Calculated properties

Task: estimate the r²SCAN on HSE06 geometries result for the Mg_In-Al_In associate in bixbyite indium oxide (charge 0, spin 1/2, on the In site with 6 O at a mean 2.18 Å and the In site with 6 O at a mean 2.19 Å, about C1 symmetry, nucleus: In with 6 O at 2.10 to 2.28 Å, 4.67 Å from the atom with the most spin) (remark: a lower, rearranged state exists).
Answer: NQCC of ¹¹⁵In -171 MHz and Voronoi spin population of the atom 0.002 electrons